Simulation summary

Crystal, System, Theory, Remark, Result
amorphous SiO₂ with 4.1 OH/nm², "band of the rock of CH3 bonded to Si (mixed with the antisymmetric Si-C stretch of CH3 bonded to Si; motion of the slab's own bonds; the 3rd highest in wavenumber of 3 such; 3 modes per cell) at the reacting site after the step O-H* + SiMe3Cl → O-SiMe3* + HCl, 1.5 nm² supercell", r2SCAN+rVV10, "not checked against measurements; one small patch, and a learned potential made the glass; the product may have lower forms; less sure, as it couples to atoms that were held", absolute IR intensity A per cell (E-field perpendicular to the surface) 27 km/mol
Si(001)-2×1 with all other surface sites capped by H, "band of the antisymmetric deformation of SiH3 bonded to Ge (4 modes per cell) at the reacting site after the step Si2H6(g) → SiH3* + SiH3* (at the two atoms of one dimer (bare Ge and bare Ge)), 2.4 nm² supercell", PBEsol, "not checked against measurements; the product may have lower forms; rough, from few k-points", per-cell infrared absorption intensity summed over x and y in the surface plane 260 km/mol
β-Si₃N₄(0001) surface terminated with 6.0 NH₂ and 6.0 NH per nm², "band of the rock of SiH3 bonded to N (the lower in wavenumber of 2 such; one mode per cell) at the reacting site after the step N-H* + SiH3(NiPr2) → N-SiH3* + HNiPr2, 1.5 nm² supercell", PBEsol, "not checked against measurements; the product may have lower forms; rough, from few k-points", per-cell infrared absorption intensity summed over x and y in the surface plane 77 km/mol